Crystal, Symmetry, Method, Formation energy [eV/atom]
Cu₂AgAu₉, P4/mmm, r2SCAN, -0.03